Simulation summary

r²SCAN predicts that YScAu2Si2 (yttrium scandium gold silicide) in P3m1 has an electron occupation of the 4d subshell per yttrium atom of 2.2, a mean energy of the filled yttrium 4d states measured from the Fermi level of -3.46 eV, an electron occupation of the 3d subshell per scandium atom of 1.9, a mean energy of the filled scandium 3d states measured from the Fermi level of -3.15 eV, an electron occupation of the 5d subshell per gold atom of 9.5 and a mean energy of the filled gold 5d states measured from the Fermi level of -6.25 eV.
r2SCAN+U predicts that K3Co2Cl2F5 in Imm2 has an electron occupation of the 2p subshell per fluorine atom of 5.8 and an occupied F 2p band center relative to the valence band maximum of -3.32 eV.
r2SCAN+U+rVV10 predicts that CuRh2F11 (copper rhodium fluoride) in Iba2 has an electron occupation of the 3d subshell per copper atom of 9.1, an occupied Cu 3d band center relative to the valence band maximum of -3.74 eV, an electron occupation of the 4d subshell per rhodium atom of 6.5, an occupied Rh 4d band center relative to the valence band maximum of -3.90 eV, an electron occupation of the 2p subshell per fluorine atom of 5.5 and an occupied F 2p band center relative to the valence band maximum of -3.69 eV.
r²SCAN predicts that the Sc-Rh-Sn compound Sc3Rh4Sn in R-3m has an electron occupation of the 3d subshell per scandium atom of 1.8, a mean energy of the filled scandium 3d states measured from the Fermi level of -2.85 eV, an electron occupation of the 4d subshell per rhodium atom of 8.4, a mean energy of the filled rhodium 4d states measured from the Fermi level of -3.01 eV, an electron occupation of the 5s subshell per tin atom of 1.3 and a mean energy of the filled tin 5s states measured from the Fermi level of -8.77 eV.
r²SCAN gives the Ir-Cu-Ga compound Ir5CuGa4 in P4/mmm an electron occupation of the 5d subshell per iridium atom of 8.1, a mean energy of the filled iridium 5d states measured from the Fermi level of -3.25 eV, an electron occupation of the 3d subshell per copper atom of 9.7, a mean energy of the filled copper 3d states measured from the Fermi level of -2.52 eV, an electron occupation of the 4s subshell per gallium atom of 1.0 and a mean energy of the filled gallium 4s states measured from the Fermi level of -8.48 eV.
r²SCAN gives La7Ni2S2 in Imm2 an electron occupation of the 5d subshell per lanthanum atom of 2.2, a mean energy of the filled lanthanum 5d states measured from the Fermi level of -1.65 eV, an electron occupation of the 4f subshell per lanthanum atom of 0.2, a mean energy of the filled lanthanum 4f states measured from the Fermi level of -1.39 eV, an electron occupation of the 3d subshell per nickel atom of 8.8 and a mean energy of the filled nickel 3d states measured from the Fermi level of -1.95 eV.
r²SCAN gives SnPbTeO6 in P-31c an electron occupation of the 5p subshell per tin atom of 0.9, an occupied Sn 5p band center relative to the valence band maximum of -4.47 eV, an electron occupation of the 5s subshell per tellurium atom of 0.7, an occupied Te 5s band center relative to the valence band maximum of -10.06 eV, an electron occupation of the 5p subshell per tellurium atom of 1.3 and an occupied Te 5p band center relative to the valence band maximum of -5.73 eV.
r²SCAN gives the Fe-Ag-Zn compound FeAgZn2 in R-3m an electron occupation of the 3d subshell per iron atom of 6.8, a mean energy of the filled iron 3d states measured from the Fermi level of -2.66 eV, an electron occupation of the 4d subshell per silver atom of 9.9, a mean energy of the filled silver 4d states measured from the Fermi level of -5.40 eV, an electron occupation of the 3d subshell per zinc atom of 10 and a mean energy of the filled zinc 3d states measured from the Fermi level of -7.71 eV.
r²SCAN predicts that the Ti-Rh-Au compound Ti5Rh4Au in Pmmm has an electron occupation of the 3d subshell per titanium atom of 2.8, a mean energy of the filled titanium 3d states measured from the Fermi level of -2.34 eV, an electron occupation of the 4d subshell per rhodium atom of 8.3, a mean energy of the filled rhodium 4d states measured from the Fermi level of -3.40 eV, an electron occupation of the 5d subshell per gold atom of 9.6 and a mean energy of the filled gold 5d states measured from the Fermi level of -5.31 eV.
r²SCAN gives Au4GaSn2Sb (gold gallium tin antimonide) in P2/m an electron occupation of the 5d subshell per gold atom of 9.6, a mean energy of the filled gold 5d states measured from the Fermi level of -4.89 eV, an electron occupation of the 4s subshell per gallium atom of 1.6, a mean energy of the filled gallium 4s states measured from the Fermi level of -5.86 eV, an electron occupation of the 4p subshell per gallium atom of 2.0 and a mean energy of the filled gallium 4p states measured from the Fermi level of -3.77 eV.
r²SCAN predicts that the Hf-Co compound HfCo in Cmcm has an electron occupation of the 5d subshell per hafnium atom of 3.1, a mean energy of the filled hafnium 5d states measured from the Fermi level of -2.46 eV, an electron occupation of the 3d subshell per cobalt atom of 7.8 and a mean energy of the filled cobalt 3d states measured from the Fermi level of -2.13 eV.
r2SCAN+rVV10 gives C6H5Cl3KNO5Ru in P-1 an electron occupation of the 2p subshell per oxygen atom of 4.3, an occupied O 2p band center relative to the valence band maximum of -5.24 eV, an electron occupation of the 2p subshell per nitrogen atom of 2.6, an occupied N 2p band center relative to the valence band maximum of -7.94 eV, an electron occupation of the 1s subshell per hydrogen atom of 0.6 and an occupied H 1s band center relative to the valence band maximum of -6.21 eV.
r²SCAN gives LaMnCoC2 in I-4m2 an electron occupation of the 5d subshell per lanthanum atom of 2.0, an electron occupation of the 4f subshell per lanthanum atom of 0.2, a mean energy of the filled lanthanum 4f states measured from the Fermi level of -1.99 eV, an electron occupation of the 3d subshell per manganese atom of 5.7, a mean energy of the filled manganese 3d states measured from the Fermi level of -2.95 eV and an electron occupation of the 3d subshell per cobalt atom of 7.7.
r2SCAN+rVV10 gives C12H13NO3RuSi in P-1 an electron occupation of the 2p subshell per nitrogen atom of 3.6, an occupied N 2p band center relative to the valence band maximum of -5.53 eV, an electron occupation of the 1s subshell per hydrogen atom of 0.6, an occupied H 1s band center relative to the valence band maximum of -5.56 eV, an electron occupation of the 4d subshell per ruthenium atom of 6.9 and an occupied Ru 4d band center relative to the valence band maximum of -2.65 eV.
r²SCAN gives beta-Sn in I41/amd an electron occupation of the 5s subshell per tin atom of 1.5, a mean energy of the filled tin 5s states measured from the Fermi level of -6.93 eV, an electron occupation of the 5p subshell per tin atom of 2.4 and a mean energy of the filled tin 5p states measured from the Fermi level of -3.13 eV.
r2SCAN+rVV10 predicts that GaSnSe3 (gallium tin selenide) in Cmc21 has an electron occupation of the 4p subshell per selenium atom of 4.4 and a mean energy of the filled selenium 4p states measured from the Fermi level of -3.19 eV.
r²SCAN predicts that Ca6CoN5 in P63/mcm has an electron occupation of the 3d subshell per cobalt atom of 7.2, an occupied Co 3d band center relative to the valence band maximum of -3.74 eV, an electron occupation of the 2p subshell per nitrogen atom of 4.7 and an occupied N 2p band center relative to the valence band maximum of -1.93 eV.
r²SCAN predicts that Co2Ni6Ir in C2/m has an electron occupation of the 3d subshell per cobalt atom of 7.7, a mean energy of the filled cobalt 3d states measured from the Fermi level of -2.92 eV, an electron occupation of the 3d subshell per nickel atom of 8.8, a mean energy of the filled nickel 3d states measured from the Fermi level of -2.41 eV, an electron occupation of the 5d subshell per iridium atom of 8.1 and a mean energy of the filled iridium 5d states measured from the Fermi level of -3.73 eV.
r2SCAN+rVV10 gives PbRb2SbH in P21/m an electron occupation of the 4p subshell per rubidium atom of 6.0, an occupied Rb 4p band center relative to the valence band maximum of -11.91 eV, an electron occupation of the 6s subshell per lead atom of 1.8, an occupied Pb 6s band center relative to the valence band maximum of -8.15 eV, an electron occupation of the 6p subshell per lead atom of 2.3 and an electron occupation of the 5s subshell per antimony atom of 1.7.
r²SCAN gives ScRuGe (scandium ruthenium germanide) in Pnma an electron occupation of the 3d subshell per scandium atom of 1.8, a mean energy of the filled scandium 3d states measured from the Fermi level of -1.89 eV, an electron occupation of the 4d subshell per ruthenium atom of 7.5, a mean energy of the filled ruthenium 4d states measured from the Fermi level of -2.17 eV, an electron occupation of the 4s subshell per germanium atom of 1.3 and a mean energy of the filled germanium 4s states measured from the Fermi level of -9.20 eV.
r²SCAN predicts that ZnAl4O7 in C2/c has an electron occupation of the 3d subshell per zinc atom of 9.9, an occupied Zn 3d band center relative to the valence band maximum of -3.61 eV, an electron occupation of the 3p subshell per aluminum atom of 0.7, an occupied Al 3p band center relative to the valence band maximum of -3.42 eV, an electron occupation of the 2p subshell per oxygen atom of 5.2 and an occupied O 2p band center relative to the valence band maximum of -2.42 eV.
r2SCAN+U predicts that ZnNiCoO(PO4)2 in Pnma has an electron occupation of the 3d subshell per zinc atom of 10, an occupied Zn 3d band center relative to the valence band maximum of -4.95 eV, an electron occupation of the 3d subshell per nickel atom of 8.1, an occupied Ni 3d band center relative to the valence band maximum of -2.57 eV, an electron occupation of the 3d subshell per cobalt atom of 6.8 and an occupied Co 3d band center relative to the valence band maximum of -4.36 eV.
r²SCAN gives Ni2Cu3In in P6/mmm an electron occupation of the 5p subshell per indium atom of 2.4 and a mean energy of the filled indium 5p states measured from the Fermi level of -3.74 eV.
r²SCAN predicts that Ba3RhO5 in P4/mbm has an electron occupation of the 5p subshell per barium atom of 5.9, an occupied Ba 5p band center relative to the valence band maximum of -11.64 eV, an electron occupation of the 4d subshell per rhodium atom of 7.0, an occupied Rh 4d band center relative to the valence band maximum of -4.07 eV, an electron occupation of the 2p subshell per oxygen atom of 5.1 and an occupied O 2p band center relative to the valence band maximum of -2.52 eV.
r2SCAN+U gives Rb2NaUCl6 (rubidium sodium uranium chloride) in P21/c an electron occupation of the 4p subshell per rubidium atom of 6.0, an occupied Rb 4p band center relative to the valence band maximum of -11.56 eV, an electron occupation of the 6d subshell per uranium atom of 1.7, an electron occupation of the 5f subshell per uranium atom of 3.2, an occupied U 5f band center relative to the valence band maximum of -0.09 eV and an electron occupation of the 3p subshell per chlorine atom of 5.6.
r²SCAN predicts that the Lu-Co-Pb compound Lu2Co2Pb in Cmmm has an electron occupation of the 6s subshell per lead atom of 1.5, a mean energy of the filled lead 6s states measured from the Fermi level of -9.05 eV, an electron occupation of the 6p subshell per lead atom of 3.0 and a mean energy of the filled lead 6p states measured from the Fermi level of -2.50 eV.
r²SCAN predicts that the Sr-Ag-Au compound Sr6Ag3Au in P21/m has an electron occupation of the 4d subshell per silver atom of 9.9, a mean energy of the filled silver 4d states measured from the Fermi level of -5.05 eV, an electron occupation of the 5d subshell per gold atom of 9.9 and a mean energy of the filled gold 5d states measured from the Fermi level of -4.66 eV.
r²SCAN predicts that CeEuCu4Si4 (cerium europium copper silicide) in P4/mmm has an electron occupation of the 5d subshell per cerium atom of 2.6, a mean energy of the filled cerium 5d states measured from the Fermi level of -2.90 eV, an electron occupation of the 4f subshell per cerium atom of 1.1, a mean energy of the filled cerium 4f states measured from the Fermi level of -0.48 eV, an electron occupation of the 5d subshell per europium atom of 2.1 and a mean energy of the filled europium 5d states measured from the Fermi level of -3.41 eV.
r²SCAN gives Sc6CoTe2 in P-62m an electron occupation of the 5p subshell per tellurium atom of 4.6 and a mean energy of the filled tellurium 5p states measured from the Fermi level of -4.68 eV.
r²SCAN predicts that K2TlAlF6 (potassium thallium aluminum fluoride) in R-3 has an electron occupation of the 3p subshell per potassium atom of 6.0, an occupied K 3p band center relative to the valence band maximum of -10.84 eV, an electron occupation of the 6s subshell per thallium atom of 1.8, an occupied Tl 6s band center relative to the valence band maximum of -1.68 eV, an electron occupation of the 6p subshell per thallium atom of 0.4 and an occupied Tl 6p band center relative to the valence band maximum of -3.00 eV.
r²SCAN gives NbRhZn in P63/mmc an electron occupation of the 4d subshell per niobium atom of 4.4, a mean energy of the filled niobium 4d states measured from the Fermi level of -2.31 eV, an electron occupation of the 4d subshell per rhodium atom of 8.5, a mean energy of the filled rhodium 4d states measured from the Fermi level of -2.52 eV, an electron occupation of the 3d subshell per zinc atom of 9.9 and a mean energy of the filled zinc 3d states measured from the Fermi level of -7.11 eV.
r²SCAN gives V3AlN (vanadium aluminum nitride) in Cmcm an electron occupation of the 3d subshell per vanadium atom of 3.8, a mean energy of the filled vanadium 3d states measured from the Fermi level of -2.13 eV, an electron occupation of the 3p subshell per aluminum atom of 2.5, a mean energy of the filled aluminum 3p states measured from the Fermi level of -3.04 eV, an electron occupation of the 2p subshell per nitrogen atom of 4.1 and a mean energy of the filled nitrogen 2p states measured from the Fermi level of -6.35 eV.